Q: What does HSEsol give for AgZn2AlSe4 in Pm?
A: The calculated band gap is 1.0 eV.

Task: estimate the DFT (r2SCAN) result for a thin (001)-oriented layer of Mo11V (about 13 Å thick ({110} on the underlying cubic axes), with W for the outermost Mo).
Answer: calculated band gap 0.0 eV

Task: estimate the vdW-DF-cx result for Zn3AsPO8 in P1 (remark: doubtful: it includes the strain energy of another functional's geometry).
Answer: energy of mixing from Zn3P2O8 and Zn3As2O8 in the P-1 structure -1.750 meV/atom

Task: estimate the DFT (r2SCAN) result for CdCsLiSe2 in I-4m2.
Answer: shear modulus (Hill average) 14.91 GPa, Young's modulus (Hill average) 37.17 GPa, elastic constant C11 54.83 GPa, elastic constant C12 9.83 GPa, elastic constant C13 14.16 GPa and elastic constant C33 36.30 GPa

Task: estimate the DFT (r2SCAN) result for the (11-20) surface of Bi2CaLi2Na2 in R-3m (12.3 Å film).
Answer: ionization energy 3.8 eV

Q: What does vdW-DF2 give for Ba2CN2I2 in C2/m?
A: The hole mass (harmonic mean over directions) is 1.143 m_e.

Q: What does DFT (r2SCAN) give for a thin (100)-oriented layer of Al2BP3 (about 7 Å thick (on the ordered crystal's own axes), with As for the outermost P)?
A: The ionization energy is 5.5 eV.

Q: What does DFT (PBEsol) give for CS2Sc4Se in Cmmm?
A: The formation energy is -1.7 eV/atom.

Q: What does DFT (r2SCAN) give for Nb_Ti in B19 PdTi in Pmma (1 in 16)?
A: The lattice constant a is 4.569 Å, the lattice constant b is 2.777 Å, the lattice constant c is 4.884 Å, the mean distance from the doped site to its 12 nearest neighbours is 2.819 Å and the change in volume per atom is 0.367 %.

Q: What does DFT (r2SCAN) give for Se_Te⁰ (site 2 of 2) in SeSn4Te3 in Cmmm (32-atom cell, from the pure elements)?
A: The formation energy is -0.3 eV.

Task: estimate the DFT (PBEsol) result for LaAlOSe2 in C2/m.
Answer: volume 19 Å³/atom

Task: estimate the hybrid DFT (HSE06) result for F_O (site 2 of 2) in O6Ta2V in P4_2/mnm (1 in 24) (remark: not the ground state).
Answer: substitution energy 0.8 eV

Task: estimate the rev-vdW-DF2 result for OsOCl2 in Immm.
Answer: volume 19 Å³/atom

Task: estimate the hybrid DFT (HSE06) result for CoNi2PtSi2 in P4mm.
Answer: calculated band gap 0.0 eV

Task: estimate the PET-OMat-S (machine-learned potential) result for Ca2Ga6SiGe in Amm2.
Answer: formation energy -0.3 eV/atom

Task: estimate the HSE12 result for the (010) surface of Sr5CaO6 in C2/m (5.4 Å film).
Answer: calculated band gap 2.4 eV

Q: What does DFT (r2SCAN) give for a neutral Sn-on-Si antisite (site 4 of 5) in SnSi5C3Ge3 in Pmm2 (48-atom cell, from the pure elements)?
A: The formation energy is 0.7 eV.

Task: estimate the DFT (r2SCAN) result for C6HfN2V4Zr3 in Pm (remark: doubtful: the cells may differ in a second way, such as a distortion that only some of them made, so their differences needn't come from the stated change).
Answer: density of states within about 0.4 eV of the Fermi level 0.400 states/eV per atom and energy of mixing from Hf2V2C3N and Zr2V2C3N in the R-3m structure 0.339 meV/atom

Task: estimate the PET-OMAD-S (machine-learned potential) result for Ga_In⁰ (site 2 of 2) in GaInSb2 in R3m (32-atom cell, from the pure elements).
Answer: formation energy -0.1 eV

Task: estimate the BLYP result for the (110) surface of Co5GeSi4 in P4/m (18.1 Å film).
Answer: density of states within about 0.2 eV of the Fermi level 0.488 states/eV per atom

Task: estimate the hybrid DFT (HSE06) result for V_Pd⁰ in CaPd2Sn in P6_3/mmc (32-atom cell).
Answer: density of states within about 0.4 eV of the Fermi level 0.414 states/eV per atom

Task: estimate the hybrid DFT (HSE06) result for Nb_Al (next to 8 Al and 4 Ti) in Al2Ti in I4_1/amd (1 in 16) (remark: doubtful: it includes the strain energy of another functional's geometry).
Answer: substitution energy 0.7 eV

Task: estimate the DFT (r2SCAN) result for AlAsGa3P3 in Pmm2.
Answer: volume 21 Å³/atom

Q: What does DFT (r2SCAN) give for Ge substituting for Al in B20 PtAl in P213 (1 in 16)?
A: The lattice constant a is 4.884 Å, the mean distance from the doped site to its 7 nearest neighbours is 2.617 Å and the change in volume per atom is 0.373 %.